Simulation summary

## MgMnTi2O6 in R3, No. 146
r2SCAN+U results
G-modulus: 83 GPa
Young's modulus (Y): 215 GPa